{"compound": "ordered Hf0.5Ti0.5S2", "space_group": "P-4m2", "method": "r²SCAN+rVV10", "calculated band gap [eV]": 0.52}
{"compound": "Nb2C", "space_group": "P-3m1", "system": "+1.6% (0001) biaxial strain", "experiment": "unstrained NbC0.5 (alloy, orthorhombic): band gap 0 eV (a metal, no gap)", "method": "PBE", "calculated band gap [eV]": 0.00}
{"compound": "ordered In0.5Al0.5N", "space_group": "P3m1", "system": "constrained to the ScAlN2 lattice", "experiment": "In0.5Al0.5N (alloy, wurtzite, P63mc): optical gap 2.56 eV (film, sputtered on sapphire, degenerate n-type 10^20-10^21 cm-3, Burstein-Moss shifted)", "method": "GW (G₀W₀@PBE)", "calculated band gap [eV]": 1.63}
{"compound": "ordered W0.5Mo0.5Ru3", "space_group": "P-6m2", "method": "WC", "calculated band gap [eV]": 0.00}
{"compound": "monoclinic BaBiO3", "space_group": "C2/m", "system": "+1% uniaxial strain along [010]", "method": "PBE+D3(BJ)", "calculated band gap [eV]": 0.15}
{"compound": "Cr3Si", "space_group": "Pm-3n", "system": "+6.75% shear strain between [110] and [001]", "experiment": "unstrained Cr3Si (A15, Pm-3n): band gap 0 eV (metallic, no gap)", "method": "PBE", "calculated band gap [eV]": 0.00}
{"compound": "BiNaO2", "space_group": "P4mm", "system": "at p = 7.5 GPa", "method": "HSE06@PBE", "calculated band gap [eV]": 1.34}
{"compound": "HfGeO4", "space_group": "Cmmm", "method": "HSE06@PBE", "calculated band gap [eV]": 3.22}